TASK on r2SCAN geometries run on cubic SrTiO3 (Pm-3m) containing 6.2×10²⁰ cm⁻³ substitutional Mo on Ti sites (3.7% site fraction), periodic array of neutral dopants, at the undoped r2SCAN lattice, site symmetry 4/mmm, no spin-orbit coupling (remark: not checked against measurements; another form is close in energy, and other methods may prefer it) finished: calculated Mo d in-gap level position (majority spin, mean) relative to the valence band maximum = 2.37 eV, calculated E_min(Mo d, majority spin, gap) − E_VBM = 2.15 eV, calculated majority-spin Mo d gap-level top, E − E_VBM = 2.74 eV, majority-spin in-gap Mo d level occupation = 70 %, Mo-projected weight of the spin-majority Mo d gap state = 54 %